Computed values

Calculations on K2NiF4-type SnBa$_{2}$O$_{4}$ (bands: hse06, direction: fastest, kelvin: 300, field: 100, length: 50) with ensemble Monte Carlo (on r2SCAN's valleys corrected by HSE06) yield a Monte Carlo electron mobility along the field of 82 cm2/V·s.

With ensemble Monte Carlo (on r2SCAN's valleys corrected by HSE06, with an input set by hand), we obtain for chalcopyrite MgSiAs2 (space group I-42d) (bands: hse06, direction: fastest, kelvin: 300, field: 100, length: 50, height: 0.05) (remark: with an input chosen by hand) a Monte Carlo electron mobility along the field of 370 cm2/V·s.

With ensemble Monte Carlo (on r2SCAN's valleys corrected by HSE06), we obtain for ScBiO$_{4}$ (space group P-42$_{1}$m) (bands: hse06, direction: fastest, kelvin: 300, field: 300, length: 50) a Monte Carlo electron mobility along the field of 220 cm2/V·s.

With Monte Carlo on r2SCAN's valleys, we obtain for BeLiP (space group P6$_{3}$mc) (bands: r2scan, direction: fastest, kelvin: 300, field: 100, length: 50) a Monte Carlo electron mobility along the field of 280 cm2/V·s.

With ensemble Monte Carlo (on r2SCAN's valleys corrected by HSE06), we obtain for Al$_{2}$MgSe$_{4}$ (space group R-3m) (bands: hse06, direction: fastest, kelvin: 300, field: 100, length: 50) a Monte Carlo electron mobility along the field of 560 cm2/V·s.

Calculations on AlBe$_{2}$MgAgTe$_{5}$ (space group P1) (bands: hse06, direction: fastest, kelvin: 300, field: 100, length: 50) with ensemble Monte Carlo (on r2SCAN's valleys corrected by HSE06) yield a Monte Carlo electron mobility along the field of 140 cm2/V·s.

Calculations on MgGeSe3 (space group Pm) (bands: hse06, direction: fastest, kelvin: 300, field: 100, length: 50) with ensemble Monte Carlo (on r2SCAN's valleys corrected by HSE06) (remark: with couplings borrowed from higher states) yield a Monte Carlo electron mobility along the field of 290 cm2/V·s.

Calculations on InNaP (space group C2/m) (bands: hse06, direction: fastest, kelvin: 300, field: 100, length: 50) with ensemble Monte Carlo (on r2SCAN's valleys corrected by HSE06) (remark: with couplings borrowed from higher states) yield a Monte Carlo electron mobility along the field of 250 cm2/V·s.